a-SiO₂ with 4.1 OH/nm², etch step (*O)2SiF2 + HF(g) → (*O)SiF3 + *OH (HF breaking the Si-O back bond, with a neighbouring group of the surface as the proton's relay; once the site has reacted with 1 HF), initial bond lengths at one Si site: Si–F 1.57 and 1.57 Å, Si–O 1.61 and 1.61 Å, cell area 1.45 nm² by r2SCAN+rVV10 (remark: this method missed its lab check on barriers; a higher saddle may lie on the way; one patch of a glass that a learned potential made; one site of one small amorphous model; the surface is metastable, as it has a lower form) → activation barrier relative to the adsorbed state 1.75 eV, apparent activation barrier relative to the separated reactants 0.95 eV, Eb,rev 1.58 eV
2×1 reconstruction of the clean Si(001) surface, reaction SiHCl3(g) → SiCl3* + H* (dissociative adsorption) at the two atoms of one dimer (bare Si and bare Si), A = 2.36 nm² per surface cell by RPBE//r2SCAN+rVV10 (remark: r2SCAN+rVV10 missed its lab check on barriers) → activation barrier relative to the adsorbed state 0.44 eV, relative energy of the transition state (zero = separated reactants) 0.60 eV, energy barrier of the reverse step 2.13 eV, overall barrier height, largest energy difference between any state and a later, higher one 0.60 eV